Crystal, Space group, Case, Theory, Remark, Work function φ [eV], experimental value
TaSnS2Se2, Pm, "sheet, 1 layer", r2SCAN+D3(BJ)-ATM+SOC, doubtful, 5.41, -
C49 HfSi2(001) surface, No. 63, film thickness 7.3 Å, r2SCAN, -, 4.34, HfSi2 (Cmcm): work function = 4.51 eV (298 K)